First-principles data

compound & system & method & remark & binding energy per atom against free atoms (positive if bound) [eV] & energy to split into adsorbed clusters of 4 and 2 atoms [eV] \\
\hline
Ta_6 on clean Si(100)-p(2×2) with buckled dimers & most stable configuration found, no reaction with the surface & HSE06+D3(BJ)//r²SCAN+rVV10 & the same calculation in r2SCAN+rVV10 missed its lab check; an atom lies within the surface; a larger cell may hold a lower, longer shape; rests on an intact structure that is metastable against reacting with the surface; the program warned about an electronic state; the flat form isn't level & 7.23 & 1.53 \\